Computed values

| Compound | Space group | System | Functional | Remark | Result |
|---|---|---|---|---|---|
| Ag1 Au8 | - | (110) slab, roughly 12 Å in thickness, corresponding to a {100} face of the cubic parent | DFT-r2SCAN | - | DOS near EF (about ±0.2 eV) 0.291 states/eV per atom |
| tetragonal As2 Ni7 Ta1 | I4/mmm, No. 139 | - | DFT-PBEsol | - | DOS near EF (about ±0.2 eV) 0.737 states/eV per atom; Hill shear modulus 57.07 GPa; E_VRH 155.8 GPa; stiffness matrix element C11 241.4 GPa; stiffness matrix element C12 166.3 GPa; stiffness matrix element C13 171.4 GPa |
| hexagonal Bi2 Pd1 Y6(10-10) surface | P-62m, No. 189 | 21.7 Å thick layer | r2SCAN+D3(BJ)-ATM | - | DOS near EF (about ±0.2 eV) 1.160 states/eV per atom |
| tetragonal La1 Ni2 Si2(1 0 0) surface | P4/nmm, No. 129 | 8.1 Å thick layer | MS1 | - | DOS near EF (about ±0.2 eV) 0.404 states/eV per atom |
| tetragonal Ba3 Sr4(1 0 1) surface | I4/mmm, No. 139 | 4.7 Å thick layer | DFT-r2SCAN | doubtful | DOS near EF (about ±0.2 eV) 1.575 states/eV per atom |
| tetragonal Al3 Zn1 | P4/mmm, No. 123 | - | r2SCAN+D3(BJ)-ATM | - | DOS near EF (about ±0.2 eV) 0.367 states/eV per atom |
| IrPd3 | I4/mmm | - | DFT (LDA) | - | DOS near EF (about ±0.2 eV) 1.706 states/eV per atom; average Fermi velocity 2.714 10⁵ m/s |
| Mg2YAs2 | P-3m1 | - | HSEsol | - | DOS near EF (about ±0.2 eV) 0.279 states/eV per atom |
| La2Co2Ge2N | C2/m | (010) surface, 7.9 Å film | DFT-PBEsol | - | DOS near EF (about ±0.2 eV) 0.806 states/eV per atom |
| orthorhombic Cr1 Nb5(0 1 0) surface | Cmmm, No. 65 | 6.7 Å thick layer | mBEEF | doubtful | DOS near EF (about ±0.2 eV) 1.224 states/eV per atom |
| monoclinic Ag3 Ca1 Ga3(0 0 1) surface | P21/m, No. 11 | 8.9 Å thick layer | DFT-HSE06 | - | DOS near EF (about ±0.2 eV) 0.337 states/eV per atom |
| trigonal Al4 Cu2 Ni3 Pt1(11-20) surface | P3m1, No. 156 | 6.0 Å thick layer | DFT (LDA) | - | DOS near EF (about ±0.2 eV) 0.532 states/eV per atom |
| tetragonal Al1 Fe5 Si4(1 1 0) surface | P4/mmm, No. 123 | 7.8 Å thick layer | HSE12s | - | DOS near EF (about ±0.2 eV) 0.210 states/eV per atom |
| tetragonal Ag2 Nb3(1 1 0) surface | I4/mmm, No. 139 | 4.7 Å thick layer | DFT-HSE06 | - | DOS near EF (about ±0.2 eV) 0.648 states/eV per atom |
| orthorhombic As1 Rh1 V1(1 0 0) surface | Pnma, No. 62 | 9.1 Å thick layer | DFT-PBEsol | - | DOS near EF (about ±0.2 eV) 0.739 states/eV per atom; highest spin magnetic moment among all atomic sites 0.000 μ_B |
| orthorhombic Sc1 Te2 | Immm, No. 71 | - | DFT-PBEsol | - | DOS near EF (about ±0.2 eV) 0.351 states/eV per atom; Hill shear modulus 33.44 GPa; E_VRH 84.11 GPa; Voigt-Reuss-Hill Poisson ratio ν_VRH 0.258; polycrystalline P-wave velocity 3.999 km/s; vt (polycrystal) 2.284 km/s |
| tetragonal Au4 Cu4 Ge1(0 0 1) surface | I4/mmm, No. 139 | 3.8 Å thick layer | DFT-r2SCAN | doubtful | DOS near EF (about ±0.2 eV) 0.441 states/eV per atom |
| FeZn | P4/mmm | (110) surface, 10.7 Å film | DFT-HSE06 | - | DOS near EF (about ±0.2 eV) 0.317 states/eV per atom; highest spin magnetic moment among all atomic sites 3.135 μ_B |
| monoclinic In1 Pd2 | C2/m, No. 12 | - | BEEF-vdW | - | DOS near EF (about ±0.2 eV) 0.292 states/eV per atom |
| hexagonal Au1 Sb1 Yb1(10-10) surface | P63mc, No. 186 | 8.1 Å thick layer | DFT-r2SCAN | doubtful: the average over energy may be far from the value at the Fermi level itself, and can even change the other way | DOS near EF (about ±0.2 eV) 2.350 states/eV per atom |
| tetragonal Nb2 Ru1(0 0 1) surface | I4/mmm, No. 139 | 9.6 Å thick layer | DFT-PBEsol | - | DOS near EF (about ±0.2 eV) 1.509 states/eV per atom |
| trigonal Pt1 Sn6 Sr2(0001) surface | P-3m1, No. 164 | 6.0 Å thick layer | r2SCAN+SOC | doubtful | DOS near EF (about ±0.2 eV) 0.615 states/eV per atom |
| tetragonal Mo2 V1(0 0 1) surface | I4/mmm, No. 139 | 18.4 Å thick layer | HISS | - | DOS near EF (about ±0.2 eV) 0.776 states/eV per atom |
| tetragonal Fe1 Ti2 V1 | P4/mmm, No. 123 | - | DFT-PBEsol | - | DOS near EF (about ±0.2 eV) 1.174 states/eV per atom; average Fermi velocity 3.112 10⁵ m/s; Hill shear modulus 66.58 GPa; E_VRH 177.0 GPa; stiffness matrix element C11 295.6 GPa; stiffness matrix element C12 117.5 GPa |